First-principles data

PET-OMAD-S+D3(BJ) (machine-learned potential) run on In3Ga5N8 (P3m1) (remark: without LO-TO splitting) finished: top zone-centre optical mode = 701 cm⁻¹